First-principles data

According to HSE06, the ($\mathrm{H_{i}}$ + $\mathrm{Sc_{Hf}}$) complex in ferroelectric orthorhombic hafnium oxide (in its lowest form at each charge) (remark: not checked against measurements) has a formation energy change ΔE$_{form}$ of the defect in charge state 0 for a -1.5% hydrostatic change in cell volume of 32 meV, a formation energy change ΔE$_{form}$ of the defect in charge state 0 for a +1.5% hydrostatic change in cell volume of -36 meV, a strain-induced shift in formation energy under -2% in-plane biaxial strain on (001), charge state q = 0 of 22 meV, a strain-induced shift in formation energy under +2% in-plane biaxial strain on (001), charge state q = 0 of -42 meV, a formation energy change ΔE$_{form}$ of the defect in charge state 0 (uniaxial stress ∥ [100], -1% strain) of 5 meV and a formation energy change ΔE$_{form}$ of the defect in charge state 0 (uniaxial stress ∥ [100], +1% strain) of -5 meV.
According to HSE06, the ($\mathrm{Si_{C}}$ + $\mathrm{Sc_{Si}}$) complex in 4H-silicon carbide (P6$_3$mc) (in its lowest form at each charge) (remark: not checked against measurements) has a formation energy change ΔE$_{form}$ of the defect in charge state 0 for a -1.5% hydrostatic change in cell volume of 501 meV, a formation energy change ΔE$_{form}$ of the defect in charge state 0 for a +1.5% hydrostatic change in cell volume of -491 meV, a strain-induced shift in formation energy under -2% in-plane biaxial strain on (001), charge state q = 0 of 1705 meV, a strain-induced shift in formation energy under +2% in-plane biaxial strain on (001), charge state q = 0 of -1616 meV, a formation energy at -1% strain under [100] uniaxial stress relative to the unstrained crystal, charge state 0, energetically most favourable orientation of 325 meV and a formation energy at +1% strain under [100] uniaxial stress relative to the unstrained crystal, charge state 0, energetically most favourable orientation of -332 meV.
At the HSE06 level, the ($\mathrm{Mg_{Al}}$ + $\mathrm{Hf_{Al}}$) complex in sapphire (alumina) (in its lowest form at each charge) (remark: the supercell may bias an open shell's anisotropy; not checked against measurements) shows a ΔE$_{form}$ at ε$_{vol}$ = -1.5% (hydrostatic), q = -1, E$_F$ at VBM of 395 meV, a ΔE$_{form}$ at ε$_{vol}$ = +1.5% (hydrostatic), q = -1, E$_F$ at VBM of -386 meV, an E$_{form}$(ε$_{biax}$ = -2%) − E$_{form}$(ε$_{biax}$ = 0), (001) plane, q = -1, E$_F$ = E$_V$ of 998 meV, an E$_{form}$(ε$_{biax}$ = +2%) − E$_{form}$(ε$_{biax}$ = 0), (001) plane, q = -1, E$_F$ = E$_V$ of -1191 meV, a ΔE$_{form}$ (-1% strain, uniaxial stress ∥ [100], q = -1, E$_F$ at VBM, most stable orientation) of 155 meV and a ΔE$_{form}$ (+1% strain, uniaxial stress ∥ [100], q = -1, E$_F$ at VBM, most stable orientation) of -216 meV.
At the HSE06 level, the ($\mathrm{F_{i}}$ + $\mathrm{Ga_{Zr}}$) complex in monoclinic zirconia (in its lowest form at each charge) (remark: not checked against measurements) shows a ΔE$_{form}$ at ε$_{vol}$ = -1.5% (hydrostatic), q = -2, E$_F$ at VBM of -36 meV, a ΔE$_{form}$ at ε$_{vol}$ = +1.5% (hydrostatic), q = -2, E$_F$ at VBM of 63 meV, an E$_{form}$(ε$_{biax}$ = -2%) − E$_{form}$(ε$_{biax}$ = 0), (001) plane, q = -2, E$_F$ = E$_V$ of -33 meV, an E$_{form}$(ε$_{biax}$ = +2%) − E$_{form}$(ε$_{biax}$ = 0), (001) plane, q = -2, E$_F$ = E$_V$ of 122 meV, a formation energy relative to the unstrained crystal at -1% strain under [100] uniaxial stress, charge -2, Fermi energy at the valence band edge of -56 meV and a formation energy relative to the unstrained crystal at +1% strain under [100] uniaxial stress, charge -2, Fermi energy at the valence band edge of 67 meV.
According to HSE06, the ($\mathrm{Y_{Zr}}$ + $\mathrm{Sc_{Hf}}$) complex in HZO (HfZrO$_4$) (Pc) (an ordered alloy, in its lowest form at each charge) (remark: not checked against measurements) has a formation energy change ΔE$_{form}$ of the defect in charge state 0 for a -1.5% hydrostatic change in cell volume of 220 meV, a formation energy change ΔE$_{form}$ of the defect in charge state 0 for a +1.5% hydrostatic change in cell volume of -215 meV, a strain-induced shift in formation energy under -2% in-plane biaxial strain on (001), charge state q = 0 of 266 meV, a strain-induced shift in formation energy under +2% in-plane biaxial strain on (001), charge state q = 0 of -274 meV, a formation energy change ΔE$_{form}$ of the defect in charge state 0 (uniaxial stress ∥ [100], -1% strain) of -1 meV and a formation energy change ΔE$_{form}$ of the defect in charge state 0 (uniaxial stress ∥ [100], +1% strain) of -2 meV.
At the HSE06 level, the ($\mathrm{Mg_{Al}}$ + $\mathrm{Li_{Al}}$) complex in wurtzite aluminum nitride (in its lowest form at each charge) (remark: the spin is unsure; not checked against measurements) shows a formation energy change ΔE$_{form}$ of the defect in charge state 0 for a -1.5% hydrostatic change in cell volume of 181 meV, a formation energy change ΔE$_{form}$ of the defect in charge state 0 for a +1.5% hydrostatic change in cell volume of -188 meV, a strain-induced shift in formation energy under -2% in-plane biaxial strain on (001), charge state q = 0 of 418 meV, a strain-induced shift in formation energy under +2% in-plane biaxial strain on (001), charge state q = 0 of -535 meV, a formation energy at -1% strain under [100] uniaxial stress relative to the unstrained crystal, charge state 0, energetically most favourable orientation of 77 meV and a formation energy at +1% strain under [100] uniaxial stress relative to the unstrained crystal, charge state 0, energetically most favourable orientation of -93 meV.